Calculated properties

Pd₆InSn₇ in Cm, No. 8
functional: r2SCAN
density: 8.896 g/cm³
mean distance to the nearest neighbour: 2.716 Å
lattice constant a: 19.01 Å
lattice constant b: 4.266 Å
lattice constant c: 7.355 Å
β of the conventional cell: 97.41 °

YIr₅ in P6/mmm, No. 191
functional: PBEsol
density: 17.11 g/cm³
mean distance to the nearest neighbour: 2.686 Å
lattice constant a: 5.228 Å
lattice constant c: 4.304 Å
mean distance from Ir to its 6 nearest neighbours: 2.623 Å

Hf₂TaNbCr₂N₆ in C2, No. 5
functional: PBEsol
density: 11.05 g/cm³
mean distance to the nearest neighbour: 2.113 Å
lattice constant a: 5.356 Å
lattice constant b: 9.139 Å
lattice constant c: 5.326 Å
β of the conventional cell: 109.3 °

LiCu₂TaSe₃S in Cm, No. 8
functional: PBEsol
density: 5.115 g/cm³
mean distance to the nearest neighbour: 2.367 Å
lattice constant a: 7.932 Å
lattice constant b: 7.791 Å
lattice constant c: 6.140 Å
β of the conventional cell: 92.00 °

Zr4N4TeSe in C2/m
functional: r2SCAN
density: 6.484 g/cm³
mean distance to the nearest neighbour: 2.322 Å
lattice constant a: 28.05 Å
lattice constant b: 3.684 Å
lattice constant c: 6.385 Å
β of the conventional cell: 103.1 °

Cs4Rb4TeSe3 in I4mm
functional: r2SCAN
density: 3.498 g/cm³
mean distance to the nearest neighbour: 3.580 Å
lattice constant a: 8.380 Å
lattice constant c: 16.74 Å
mean distance from Te to its 8 nearest neighbours: 3.728 Å
mean distance from Se to its 8 nearest neighbours: 3.596 Å

Ba3La6CoCu2 in P-31m
functional: PBEsol
density: 5.497 g/cm³
mean distance to the nearest neighbour: 3.085 Å
lattice constant a: 7.248 Å
lattice constant c: 9.505 Å
mean distance from Co to its 6 nearest neighbours: 2.719 Å
mean distance from Cu to its 6 nearest neighbours: 2.900 Å

HfV₃ in Fm-3m, No. 225
functional: r2SCAN
density: 9.007 g/cm³
mean distance to the nearest neighbour: 2.707 Å
lattice constant a: 6.252 Å
mean distance from V to its 8 nearest neighbours: 2.707 Å
mean distance from Hf to its 8 nearest neighbours: 2.707 Å

Pb₂FeNbO₆ in Fm-3m, No. 225
functional: HSE06
density: 8.619 g/cm³
mean distance to the nearest neighbour: 2.148 Å
lattice constant a: 7.979 Å
mean distance from Pb to its 12 nearest neighbours: 2.821 Å
experiment: PbNb0.5Fe0.5O3 (alloy, rhombohedral perovskite, R3m): density = 8.47 g/cm³ (ceramic, 298 K, X-ray density, X-ray diffraction)

Mn₃RuIn₄Sn₄ in P4, No. 75
functional: PBEsol
density: 8.567 g/cm³
mean distance to the nearest neighbour: 2.717 Å
lattice constant a: 6.541 Å
lattice constant c: 5.435 Å
mean distance from Ru to its 10 nearest neighbours: 2.762 Å
mean distance from Mn to its 10 nearest neighbours: 2.766 Å

Pd₂Co₂Ni₂SiGe₂ in Pm, No. 6
functional: r2SCAN
density: 8.967 g/cm³
mean distance to the nearest neighbour: 2.360 Å
lattice constant b: 3.551 Å
β of the conventional cell: 119.9 °
mean distance from Ge to its 9 nearest neighbours: 2.476 Å
mean distance from Si to its 9 nearest neighbours: 2.427 Å

Y₂OIBr in C2/m, No. 12
functional: r²SCAN+D3(BJ)
density: 4.851 g/cm³
mean distance to the nearest neighbour: 2.531 Å
lattice constant a: 20.64 Å
lattice constant b: 3.957 Å
lattice constant c: 6.732 Å
β of the conventional cell: 93.72 °

Hf₂Zr₄FeSn₂ in Amm2, No. 38
functional: r2SCAN
density: 8.867 g/cm³
mean distance to the nearest neighbour: 2.815 Å
lattice constant a: 3.416 Å
lattice constant b: 13.87 Å
lattice constant c: 8.028 Å
mean distance from Zr to its 2 nearest neighbours: 2.688 Å

As₂Sb₂TeSe₂ in Pm, No. 6
functional: rVV10
density: 5.733 g/cm³
mean distance to the nearest neighbour: 2.818 Å
lattice constant a: 7.070 Å
lattice constant b: 4.111 Å
lattice constant c: 13.76 Å
β of the conventional cell: 100.4 °

ZnCdSn2Sb4 in I-4
functional: PBEsol
density: 5.737 g/cm³
mean distance to the nearest neighbour: 2.703 Å
lattice constant a: 6.388 Å
lattice constant c: 12.80 Å
mean distance from Zn to its 4 nearest neighbours: 2.636 Å
mean distance from Cd to its 4 nearest neighbours: 2.783 Å

K₂Al₂SeSTe₂ in C2, No. 5
functional: HSE06
density: 3.228 g/cm³
mean distance to the nearest neighbour: 2.612 Å
lattice constant a: 11.75 Å
lattice constant b: 7.538 Å
lattice constant c: 7.113 Å
β of the conventional cell: 125.5 °